Calculations on Be3Hg2S5 in R3m with r2SCAN+D4 yield an electron band mass of 0.23 m0. Calculations on Ga4AlSb5 in R3m with r2SCAN+rVV10 yield an electron band mass of 0.03 m0. With SOGGA, we obtain for kesterite CdCu2GeS4 an electron band mass of 0.09 m0. Calculations on AuRhO2 in P63/mmc with PBEsol+U yield an electron band mass of 0.51 m0. With BEEF-vdW, we obtain for ordered Hf0.5Zr0.5CoAs in P-4m2 (remark: doubtful) an electron band mass of 0.52 m0. With mBJ, we obtain for Ag2BeI4 in I-42m an electron band mass of 0.34 m0. Calculations on CdCa2Te3 in P-3m1 with HSE06 yield an electron band mass of 0.35 m0. With r2SCAN+D3(BJ), we obtain for In2MgS4 in I-4 an electron band mass of 0.27 m0. With BEEF-vdW, we obtain for In2NiS4 in C2/m (remark: doubtful) an electron band mass of 1.13 m0. Calculations on BeHg3S4 in I-42m with mBJ yield an electron band mass of 0.19 m0. Calculations on ordered AlP0.5As0.5 in P21/m with PBEsol (remark: doubtful) yield an electron band mass of 0.18 m0. Calculations on In2Al4P3As3 in P3m1 with r2SCAN yield an electron band mass of 0.36 m0. With r2SCAN+D3(BJ), we obtain for Sn2ZrS6 in R-3 an electron band mass of 0.52 m0. With LMBJ, we obtain for AuSrBaSb in F-43m an electron band mass of 0.20 m0. Calculations on AgBaAsSe3 in P21/m with r2SCAN (remark: doubtful: the gap is so narrow that the bands may be inverted) yield an electron band mass of 0.32 m0. With r2SCAN+rVV10, we obtain for Pb2CsFrF6 in Fm-3m an electron band mass of 0.42 m0. Calculations on CuSr2LiO4 in P4/mmm with HSE06 yield an electron band mass of 1.13 m0. Calculations on ZnMgHgS2Se in Pm with LDA (remark: doubtful: the gap is so narrow that the bands may be inverted) yield an electron band mass of 0.06 m0. With r2SCAN, we obtain for TaLuN2O in Pmc21 an electron band mass of 0.66 m0. Calculations on ordered Cd0.8Zn0.2Te in I-4m2 with AM05 yield an electron band mass of 0.07 m0. Calculations on InScCO in P63mc with PBEsol yield an electron band mass of 0.30 m0. With r2SCAN, we obtain for ordered AgGaS1.5Te0.5 in C2 an electron band mass of 0.15 m0. Calculations on Ti3Pt3PbSi2 in Imm2 with r2SCAN (remark: doubtful) yield an electron band mass of 0.77 m0. With AM05, we obtain for InTlSeI6 in I-4 an electron band mass of 0.59 m0. Calculations on SnRaCl5F in Cm with MVS yield an electron band mass of 0.59 m0. With LDA, we obtain for ordered Ga2S2Te0.5Se0.5 in Imm2 an electron band mass of 0.38 m0. With r2SCAN+rVV10, we obtain for BeMgSi2As4 in I-4 an electron band mass of 0.38 m0. With LDA, we obtain for CsRb2InBr2Cl2 in P2/m an electron band mass of 0.68 m0. Calculations on Ga2SrH6 in R3m with r2SCAN+rVV10 yield an electron band mass of 0.58 m0. Calculations on Ca3BaSbTe2Cl in Immm with r2SCAN+D4 (remark: doubtful) yield an electron band mass of 0.41 m0. With r2SCAN, we obtain for Al2GaB2N5 in Imm2 an electron band mass of 0.42 m0. With r2SCAN, we obtain for Al2RuHf in F-43m (remark: doubtful: the gap is so narrow that the bands may be inverted) an electron band mass of 0.29 m0.